Computed values

r2SCAN meta-GGA predicts that intermetallic NbAl₃ (space group No. 139) (D0₂₂ type, tensile loading along [001] superimposed on 2 GPa hydrostatic tension held fixed, remaining stresses relaxed, stress and strain referred to the hydrostatically stretched state) (remark: past the first instability in r2SCAN) has a transverse strain perpendicular to the loading direction and to [100] at 17.5% tensile strain of -1.1 %, a transverse strain perpendicular to the loading direction and to [100] at 20% tensile strain of -1.2 %, a transverse strain perpendicular to the loading direction and to [100] at 22.5% tensile strain of -1.3 %, a transverse strain perpendicular to the loading direction and to [100] at 25% tensile strain of -1.4 %, a transverse strain perpendicular to the loading direction and to [100] at 27.5% tensile strain of -1.5 % and a transverse strain perpendicular to the loading direction and to [100] at 30% tensile strain of -1.5 %.
RPBE//r2SCAN+rVV10 gives the reaction O-H* + Co(acac)3 → O-Co(acac)2* + Hacac (first ligand exchange) on α-cristobalite SiO2(101) with 4.9 single silanols per nm² (1.63 nm² cell) (remark: r2SCAN+rVV10 missed its lab check on barriers; a structure isn't fully relaxed; its electronic state is in doubt; the saddle may be that of another motion) an Ea from the adsorbed state of 1.31 eV, a ΔE‡ measured from the infinitely separated reactants of 1.64 eV and a backward barrier from the adsorbed products of 0.58 eV.
rev-vdW-DF2 predicts that HI adsorbed on Ni-terminated δ-Ni2Si(100) (axes b < a < c) precovered with 6.7 I per nm² (1.05 nm² cell) (remark: this method missed its lab check on clean surfaces) has an Ead (negative = bound) of -0.58 eV and a ΔΔE_ads vs. clean surface (positive = weaker binding) of 0.18 eV.
harmonic transition-state theory on optB88-vdW//rev-vdW-DF2 gives the chlorine abstraction by AlH₃* from ZrCpCl3*, yielding ZrCpCl2* + AlH₃Cl*, on the Al termination of D0_23-ZrAl₃(110) (remark: the same calculation in rev-vdW-DF2 missed its lab check on barriers; the saddle is mainly another motion than the bond's breaking; further bonds break past the saddle) a log₁₀(k1/s⁻¹), forward step, per site with θ = 1 for each adsorbed reactant, T = 200 °C of 7.1, a log₁₀(k1/s⁻¹), forward step, per site with θ = 1 for each adsorbed reactant, T = 300 °C of 8.0, a log₁₀(k1/s⁻¹), forward step, per site with θ = 1 for each adsorbed reactant, T = 400 °C of 8.7 and a lg(k_rev/s⁻¹) at 300 °C, site-normalised, unit coverages of 7.1.
rev-vdW-DF2 gives the TS geometry for migration of atomic nitrogen into Ru(101̄0) (most weakly bound N adatom at a coverage of 4.3 atoms/nm² (3 per cell), the rest remaining adsorbed, between its most stable surface site and its most stable subsurface site within 2.15 Å of the surface) a vibrational wavenumber of N in the frozen host (lower of two modes normal to the path) of 556 cm^-1 and a frozen-host vibration frequency of the nitrogen atom for the harder of its two modes transverse to the path of 796 cm^-1.
harmonic transition-state theory on r2SCAN+rVV10//rev-vdW-DF2 gives the reaction BH3* + F* → BH2* + HF* on Rh(111) precovered with 11.9 F per nm² (1.01 nm² cell) (remark: the same calculation in rev-vdW-DF2 missed its lab check on clean surfaces' barriers; an adsorbed state may be short-lived; only an estimate, as no saddle converged; the slab's lower magnetic state isn't used) a lg(k_rev/s⁻¹) at 300 °C, site-normalised, unit coverages of -8.2.
r2SCAN+rVV10 gives the reaction O-H* + O-SiH3* → (O)2SiH2* + H2 (later ligand exchange; following O-H* + SiH3(NiPr2) → O-SiH3* + HNiPr2; the grafted Si is bonded to one O of the surface) on Si(100)-2×1 saturated with coadsorbed OH and H (one pair per dimer, all OH on one side of the row) (1.18 nm² surface cell) (remark: its k-points omit Γ, so the gap may be too wide) a highest occupied orbital energy E_HOMO of the unreacted slab (vacuum level at zero) of -4.99 eV and a slab LUMO energy relative to vacuum before the reaction step of -3.45 eV.
r2SCAN ΔSCF on r2SCAN+rVV10 geometries predicts that a Ti atom (in Cl3Ti; bonded to 3 Cl, and to O and F of the surface) of reacted TiCl4 (split into Cl3Ti (on F, O and Zn) and Cl (on Zn)) on ZnO(101̄0) (wurtzite), fluorinated, 11.9 F per square nanometre (adsorbed at a surface density of 0.75 × 10¹⁴ per cm²) (remark: its lab check passed, but had no case like this; the surface is metastable, as it has a lower form; its calibration, in a metal, may not carry over; other products may be lower; less sure, as electrons probably drifted into a level that the hole pulls down; less sure for a transition metal in a compound) has a Ti 2p3/2 core-level binding energy (CLBE, from the surface's pre-adsorption vacuum level, aligned to one measured peak) of 464.89 eV.
rev-vdW-DF2//r2SCAN+rVV10 gives the reaction OH(surface) + HF(g) → F(surface) + H2O(g) on F-substituted hydroxylated MgO(111) (13.1 bridging OH/nm² before substitution, 6.6 OH/nm² replaced) (surface unit cell of 0.92 nm²) (remark: not checked against measurements) a mean ΔE_rxn from zero up to this coverage of -0.82 eV and a mean energy change of the reaction on going from 3.3 nm⁻² to this coverage of -0.75 eV.
ωB97M-V/SMD//B3LYP-D4 predicts that the second transition state (TS2) in the mechanism by which HBr cleaves the Cd–Se bond of Cd(OH)(H₂O)₂-SeH (a cluster representing CdSe) in water (3 further explicit waters, etchant at 1 mol/L, its parts already together, a path on which the metal first binds the new group; at this point: Cd-Se breaks) has a WBI of the Cd–Se bond to the leaving group of 0.04, an IAO partial charge of the central Cd of 1.51 e and a net atomic charge of the leaving Se from IAO population analysis of -0.83 e.
rev-vdW-DF2 predicts that the band of the Mo-N stretch of N bonded to Mo and Si (mixed with the Si-N stretch of N bonded to Mo and Si; twist of NH2 bonded to two Si; one mode per cell) at the reacting site before the step N-MoF5* + NH3 → N-MoF4(NH2)* + HF (earlier: MoF6 binds at N-H and loses F as HF; one surface proton had also moved) on β-Si3N4(0001) with 6.0 NH2 and 6.0 NH per nm² (1.5 nm² cell) (remark: not checked against measurements) has an infrared intensity per cell for polarization perpendicular to the surface of 220 km/mol.
transition-state theory on r2SCAN+rVV10 with PBEsol's prefactor gives a single V adatom on Hf(0001) (remark: this method missed its lab check on barriers; the slab's magnetism may be an artefact; only a scale, as the barrier is under 3 kT) a single-path hopping rate in the most favourable direction at 100 °C of 9.1e+10 s⁻¹, a single-path hopping rate in the most favourable direction at 250 °C of 2.1e+11 s⁻¹ and a single-path hopping rate in the most favourable direction at 400 °C of 3.4e+11 s⁻¹.